Computed values

Crystal, Space group, Case, Theory, Remark, Separation between the zinc atom and each of its 2 nearest nitrogen atoms [angstrom], Zn–N bond-stretching force constant (2 nearest N neighbours) [eV/Å²], Interatomic distance r(Zn–N) to the 3rd through 4th closest N atoms [angstrom], Zn–N stretching force constant for the 3rd to 4th nearest N atoms [eV/Å²], d(Zn–B) to the closest B atom [angstrom], k_stretch(Zn–B) for the nearest B [eV/Å²]
BN, F-43m, "interstitial Zn, charge +2", DFT-HSE06, "from a small supercell, whose images affect the defect strongly", 1.74, 28.5, 1.91, 11.6, 2.01, 10.4